M-phase (P21/c) HfO2 (101) film with 8 layers of metal ions and vacuum on both sides, surface loading of 2 H2O for every 41 Å² of each face | r²SCAN on r²SCAN+rVV10 geometries (remark: not checked against measurements; sensitive to the arrangement of H) | absolute vacuum-level difference between the two surfaces: 0.01 eV